First-principles data

Task: estimate the HSE06 at r2SCAN's lattice result for the Ti_Si–Mg_Si center in 4H-SiC (P6_3mc) (4H polytype, charge -2, C1 symmetry, local vibrational mode: the 2nd highest of 5, mostly of atoms other than the defect's Mg, in a phonon gap) (remark: its lab check passed, but had no case like this).
Answer: harmonic wavenumber 706 cm-1

Task: estimate the TASK result for interstitial H near the interface of GeO2 on Ge(001) (5.0 Å into the amorphous GeO2 from interface 1, bonded to 1 O at charge +1, bonded to 1 O at charge -1) (remark: one site in one model; shallow levels aren't counted; includes a wider rearrangement of the stack; the H stays a proton, with its electrons on the stack's own atoms; its depth differs with its charge).
Answer: stable charge with the Fermi level at the VBM of Ge 1 e and stable charge with the Fermi level at the CBM of Ge -1 e

Task: estimate the r2SCAN result for a freestanding (001) thin film (t = 0.55 nm) of HfSi2 (Cmcm) (3 atomic layers) (remark: this method missed its lab check on elements' work functions).
Answer: work function 4.35 eV

Task: estimate the HSE06-D3(BJ)//r2SCAN+rVV10 with a ωB97M-V cluster correction result for the etch step (*Ge)(*GeH)2Ge(CH3) + HCl(g) → (*Ge)(*GeH)GeCl(CH3) + *GeH2 (HCl breaking the Ge-Ge chain bond) on Ge(110), with one H on each top Ge atom (1.36 nm² cell) (remark: not checked against measurements).
Answer: adsorption energy before reaction (negative if bound) -0.13 eV and reaction energy (from the separated reactants to the product) 1.54 eV

Q: What does r2SCAN give for the Na_i–Ge_Si center in quartz (SiO2) (P3_221) (net spin 0 μB at charge +1 and 1 μB at charge 0, in a metastable form at charge +1) (remark: one charge is never the lowest (negative U); one vibration describes it poorly; from an extrapolated curve; such values missed their lab check)?
A: The Huang Rhys factor (charge 0, from the geometry of charge +1) is 99.

Task: estimate the optB86b-vdW result for a 0°-aligned WS2 bilayer undergoing interlayer slip from AbA-BcB to AbA-CaC stacking (at -2% biaxial strain, sites lettered from the bottom, anions in capitals) (remark: not checked against measurements; this method probably binds layers somewhat too strongly).
Answer: interlayer binding energy 25.15 meV/Å², sliding barrier 13.36 meV per unit cell and sliding barrier per area 1.600 meV/Å²

Task: estimate the r2SCAN+rVV10//rev-vdW-DF2 result for Ir(CH2CHCH2)(CO)3* + O* → Ir(CH2CCH2)(CO)3* + OH* on Ir(111) (7.4 O/nm² precoverage) (1.61 nm² cell) (remark: the same calculation in rev-vdW-DF2 missed its lab check on clean surfaces' barriers; a ligand is bound by another atom than usual; an adsorbed state may be short-lived; the barrier may be far too high, as the path may not begin at the reactant's lowest pose).
Answer: activation barrier from the separately adsorbed reactants 1.66 eV

Q: What does PBE0-D3(BJ)//ωB97X-D3(BJ) give for the gas-phase dissociative ionization e⁻ + AlCl2(iPr-amd) → AlCl(iPr-amd)⁺ + Cl + 2 e⁻ (iPr-amd: N,N'-diisopropylacetamidinato) (remark: not checked against measurements)?
A: The thermochemical threshold energy at 0 K is 10.71 eV.

Q: What does r2SCAN+rVV10 with PBEsol's Born charges and ε∞ give for perovskite-type SrTiO3 with 2 Er on the Ti sublattice and 1 vacancy on the O sublattice per 8 formula units (lowest arrangement found, stress-free, space group P1, pseudocubic axes a ≤ b ≤ c, single domain at 0 K and fixed strain) (remark: this method missed its lab check; the cell is polar, so this may be a frozen ferroelectric's response; omits the quantum motion that keeps real SrTiO3 non-polar)?
A: The mean static permittivity is 33.0, the static permittivity along a is 32.9, the static permittivity along b is 37.8 and the static permittivity along c is 28.3.

Task: estimate the r2SCAN result for an As dangling bond (backed by two Ga and one As) with added NH2 near the interface of Al2O3 on As-terminated GaAs(001) (1.2 Å into the GaAs from interface 2, the lower As-terminated (001) face of GaAs against Al2O3) (remark: one site in one model; one charge is only metastable; a lower structure may be missing; the passivant also bonds to other atoms; the same calculation in HSE06 missed its lab check).
Answer: transition level above valence band of GaAs (0/-1) 0.95 eV and transition level above valence band of GaAs (-1/-2) 1.09 eV

Q: What does HISS give for an O vacancy near the interface of La-doped HfO2/SiO2 on Si(001) (4.8 Å into the amorphous HfO2 from interface 2, the first interface of SiO2 with HfO2, total charge 0, reaction: the O vacancy + H2 → 2 H on its cations) (remark: one path at one site in one model; not checked against measurements)?
A: The reverse barrier is 2.55 eV.

Q: What does ωB97X-D3(BJ) give for the gas-phase protolysis Sc(Me-amd)3 + CH3OH → Sc(Me-amd)2(CH3O) + HMe-amd (HMe-amd: N,N'-dimethylacetamidine, Me-amd: N,N'-dimethylacetamidinate)?
A: The activation entropy at 298 K and 1 bar (from separated reactants, singlet path) is -200.6 J/(mol K) and the zero-point contribution to the activation enthalpy (from separated reactants, singlet path) is 5.0 kJ/mol.

Q: What does r2SCAN+rVV10 give for an I atom (bonded to Hf, and to Zr of the surface; I-Hf 2.93 Å, I-surface Zr 3.20 Å) of intact adsorbed HfI4 on bare monoclinic ZrO2(-111) (coverage 0.75 per nm²)?
A: The height above the adsorbate-free surface's top heavy atom is 2.1 Å.

Q: What does CCSD(T)//ωB97X-D3(BJ) give for the gas-phase abstraction HfF4 + GeH3 → HfF3 + GeH3F (remark: the same calculation in ωB97M-V missed its lab check on activation energies; the saddle lies below the separated products; strong spin-orbit coupling is left out; its basis overbinds saddles with such heavy atoms, so the barrier is probably too low)?
A: The activation enthalpy at 298 K (from separated reactants, doublet path) is 92.1 kJ/mol.

Q: What does r2SCAN+rVV10 give for Fe cluster with 4 atoms on a free-standing MoS2 single layer containing V_S at one in 16 top S sites (lowest heaped or upright form)?
A: The shortest Fe-Fe distance within the cluster is 2.31 Å, the shortest distance to a surface S atom is 2.28 Å, the net Bader charge on the cluster is 1.22 e, the net Hirshfeld spin moment on the cluster is 12.0 μB and the adhesion energy against the free cluster frozen in this shape (positive if bound) is 5.95 eV.

Task: estimate the r2SCAN+rVV10 on r2SCAN geometries result for the recoil ejection of H from the surface of dimerized Si(100) (2×1) precovered with one H per dimer atom and loaded with an additional 3.4 HCl per nm² (kick along the outward normal to the H atom, which has 1 H-Si bond to the surface and lies 2.10 Å below the highest atom, 1.18 nm² cell at 0 K) (remark: the same calculation in r2SCAN missed its lab check on differences between elements' cohesive energies).
Answer: frozen-atom removal energy (to take neutral H far away with every atom frozen) 3.51 eV